Computed values

PBEsol run on hexagonal BaMg₆Ag₄ [P-6m2], Al-on-Mg substitution (11-fold site), 1 in every 18 substituted finished: density of states within about 0.4 eV of the Fermi level = 0.523 states/eV per atom
HSE06 run on tetragonal ordered In₀.₂₅Ga₀.₇₅ [P4mm], Ge-on-In substitution, 1 in every 8 substituted finished: density of states within about 0.4 eV of the Fermi level = 0.358 states/eV per atom
r2SCAN run on tetragonal Ba₂Ti₅O₉ [P4/mmm], Sr-on-Ba substitution, 1 in every 4 substituted finished: density of states within about 0.4 eV of the Fermi level = 0.332 states/eV per atom
HSE06 run on tetragonal YMn₂B₂ [I4/mmm], neutral Y-on-Mn antisite, 25 atoms per supercell finished: density of states within about 0.4 eV of the Fermi level = 0.317 states/eV per atom, spin polarisation near the Fermi level = -5.34 %, net spin moment of the cell = 24.43 μB, largest spin moment on one atom = 3.174 μB
HSE06 run on tetragonal Ti₅In₂Bi [I4/mmm], Cd-on-In substitution, 1 in every 8 substituted finished: density of states within about 0.4 eV of the Fermi level = 0.621 states/eV per atom
PBEsol run on rhombohedral Sr₄RuO₆ [R-3c] finished: density of states within about 0.4 eV of the Fermi level = 0.314 states/eV per atom, spin polarisation near the Fermi level = -84.51 %, largest spin moment on one atom = 1.060 μB
r2SCAN run on orthorhombic Ti₇VMo₄Co₄ [Immm], short dopant–dopant distance finished: density of states within about 0.4 eV of the Fermi level = 0.759 states/eV per atom, interaction energy of the pair (negative for attraction) = 0.018 eV
HSE06 run on ThSi2-type YSi2 [I41/amd], Zr substituting for Y, 1 in 10 finished: density of states within about 0.4 eV of the Fermi level = 0.335 states/eV per atom
OFR2 run on A15 trimolybdenum silicide, Cd-on-Si substitution, x_Cd = 12.5% finished: density of states within about 0.4 eV of the Fermi level = 0.490 states/eV per atom
PBEsol run on IrIn2 [Fm-3m], neutral Ir-on-In antisite, 24-atom cell finished: density of states within about 0.4 eV of the Fermi level = 0.607 states/eV per atom
HSE06 run on Mn6BGe2 [P31m], neutral Ge vacancy, 27-atom cell finished: density of states within about 0.4 eV of the Fermi level = 0.336 states/eV per atom, spin polarisation near the Fermi level = -49.35 %, net spin moment of the cell = 63.13 μB, largest spin moment on one atom = 3.929 μB
HSE12s run on B7N5P2 [R3m] finished: density of states within about 0.4 eV of the Fermi level = 0.035 states/eV per atom